TbNi4B (P6/mmm) / r²SCAN / N(E_F) 0.37 per eV per atom
cubic calcium iridium arsenide (CaIrAs) (P213) / r²SCAN / N(E_F) 0.20 per eV per atom
trigonal barium cerium zinc silicide (BaCeZn2Si2) (P-3m1) / r²SCAN / N(E_F) 0.64 per eV per atom
orthorhombic Mg8RuSn2 intermetallic (Immm) / r²SCAN / N(E_F) 0.26 per eV per atom
Co3Si (P63/mmc) / r²SCAN / N(E_F) 0.57 per eV per atom
monoclinic La3CoBi intermetallic (Pm) / r2SCAN+rVV10 / N(E_F) 0.60 per eV per atom
tetragonal Pt2CuZn5 intermetallic (I4/mmm) / r²SCAN / N(E_F) 0.30 per eV per atom
monoclinic Sr2Au8Bi intermetallic (C2/m) / r²SCAN / N(E_F) 0.31 per eV per atom
orthorhombic titanium manganese phosphide (TiMnP) (Pnma) / r²SCAN / N(E_F) 0.21 per eV per atom
monoclinic nickel manganese selenide (NiMnSe4) (P2/m) / r2SCAN+rVV10 / N(E_F) 0.33 per eV per atom
cubic PrBe13 intermetallic (Fm-3c) / r²SCAN / N(E_F) 0.19 per eV per atom
HfPd6Te (P4/mmm) / r²SCAN / N(E_F) 0.54 per eV per atom